Relaxed structures from a DFT study of the reaction MoOCl4 → MoOCl3* + Cl* (dissociative adsorption) on bare Pt(111)

They can include metastable forms and reference structures, such as a clean host or a free molecule. Learned potentials proposed many of the starting structures, and made any amorphous part.

A slab (Cl4MoOPt64), relaxed in r2SCAN+rVV10 with the first 32 atoms held:
70
Lattice="11.1024 0 0 -5.5512 9.615 0 0 0 25" pbc="T T F"
Pt 0 1.602 6
Pt 2.776 1.602 6
Pt 5.551 1.602 6
Pt 8.327 1.602 6
Pt -1.388 4.006 6
Pt 1.388 4.006 6
Pt 4.163 4.006 6
Pt 6.939 4.006 6
Pt -2.776 6.41 6
Pt 0 6.41 6
Pt 2.776 6.41 6
Pt 5.551 6.41 6
Pt -4.163 8.814 6
Pt -1.388 8.814 6
Pt 1.388 8.814 6
Pt 4.163 8.814 6
Pt 1.388 0.801 8.266
Pt 4.163 0.801 8.266
Pt 6.939 0.801 8.266
Pt 9.715 0.801 8.266
Pt 0 3.205 8.266
Pt 2.776 3.205 8.266
Pt 5.551 3.205 8.266
Pt 8.327 3.205 8.266
Pt -1.388 5.609 8.266
Pt 1.388 5.609 8.266
Pt 4.163 5.609 8.266
Pt 6.939 5.609 8.266
Pt -2.776 8.012 8.266
Pt 0 8.012 8.266
Pt 2.776 8.012 8.266
Pt 5.551 8.012 8.266
Pt 0.002 0.011 10.487
Pt 2.803 0.001 10.508
Pt 1.4 2.406 10.485
Pt 4.2 2.382 10.529
Pt 9.697 2.386 10.516
Pt -2.763 4.804 10.497
Pt 0.02 4.811 10.479
Pt 2.784 4.803 10.488
Pt 5.558 4.81 10.499
Pt -4.153 7.212 10.505
Pt 1.405 7.236 10.502
Pt 4.194 7.205 10.534
Pt 8.311 0.011 10.555
Pt 6.932 2.411 10.576
Pt -1.388 7.217 10.562
Pt 0.017 9.603 10.573
Pt -4.164 8.854 12.747
Pt 0.068 1.623 12.797
Pt 2.757 1.646 12.781
Pt 6.957 3.938 12.754
Pt -1.299 4.02 12.753
Pt 1.416 4.003 12.81
Pt 4.135 4.015 12.771
Pt -2.662 6.446 12.772
Pt 0.073 6.372 12.782
Pt 2.776 6.378 12.779
Pt 5.48 6.468 12.789
Pt 4.21 8.847 12.787
Pt 5.519 1.647 12.93
Pt 8.447 1.617 12.873
Pt -1.389 8.836 12.864
Pt 1.456 8.763 12.9
Cl 6.965 5.614 14.583
Mo 5.988 0.88 15.182
Cl 8.238 1.795 15.262
Cl -1.545 9.1 15.265
Cl 1.597 8.393 15.395
O 5.42 1.974 16.3

A slab (Cl4MoOPt64, net moment 0.7 μB), relaxed in r2SCAN+rVV10 with the first 32 atoms held:
70
Lattice="11.1024 0 0 -5.5512 9.615 0 0 0 25" pbc="T T F"
Pt 0 1.602 6
Pt 2.776 1.602 6
Pt 5.551 1.602 6
Pt 8.327 1.602 6
Pt -1.388 4.006 6
Pt 1.388 4.006 6
Pt 4.163 4.006 6
Pt 6.939 4.006 6
Pt -2.776 6.41 6
Pt 0 6.41 6
Pt 2.776 6.41 6
Pt 5.551 6.41 6
Pt -4.163 8.814 6
Pt -1.388 8.814 6
Pt 1.388 8.814 6
Pt 4.163 8.814 6
Pt 1.388 0.801 8.266
Pt 4.163 0.801 8.266
Pt 6.939 0.801 8.266
Pt 9.715 0.801 8.266
Pt 0 3.205 8.266
Pt 2.776 3.205 8.266
Pt 5.551 3.205 8.266
Pt 8.327 3.205 8.266
Pt -1.388 5.609 8.266
Pt 1.388 5.609 8.266
Pt 4.163 5.609 8.266
Pt 6.939 5.609 8.266
Pt -2.776 8.012 8.266
Pt 0 8.012 8.266
Pt 2.776 8.012 8.266
Pt 5.551 8.012 8.266
Pt -0.002 0.006 10.485
Pt 1.399 2.401 10.487
Pt 4.198 2.379 10.525
Pt 9.697 2.383 10.513
Pt -2.767 4.802 10.498
Pt 0.018 4.807 10.478
Pt 2.782 4.8 10.49
Pt 5.554 4.804 10.499
Pt -4.155 7.208 10.504
Pt 1.402 7.234 10.504
Pt 4.19 7.201 10.535
Pt -2.75 9.613 10.507
Pt 8.307 0.009 10.557
Pt 6.933 2.41 10.568
Pt -1.392 7.214 10.564
Pt 0.015 9.601 10.582
Pt -1.311 4.007 12.746
Pt -4.171 8.849 12.741
Pt 0.051 1.613 12.79
Pt 2.757 1.637 12.784
Pt 6.945 3.924 12.752
Pt 1.409 3.99 12.807
Pt 4.136 3.993 12.772
Pt -2.667 6.44 12.771
Pt 0.068 6.36 12.781
Pt 2.771 6.365 12.78
Pt 5.474 6.459 12.788
Pt 4.2 8.837 12.785
Pt 5.518 1.621 12.937
Pt 8.41 1.599 12.869
Pt 1.445 8.749 12.913
Pt -1.389 8.838 12.867
Cl 6.963 5.617 14.577
Cl 8.247 1.834 15.243
Cl -1.568 9.063 15.245
Mo 6.004 0.835 15.259
Cl 1.629 8.369 15.415
O 5.468 1.831 16.477
